DFT results

1. ZnIr2S4 [Fd-3m], (111) surface, ending in half a plane of Ir over Zn: r²SCAN surface LUMO depth below the bulk conduction band minimum 1.08 eV, tensile surface stress τ averaged over in-plane directions -0.7 N/m
2. BaLaBi2S6 (011) [P2_1/c, no. 14], top layer S, then S: r2SCAN+rVV10 surface LUMO depth below the bulk conduction band minimum 0.49 eV, tensile surface stress τ averaged over in-plane directions 0.3 N/m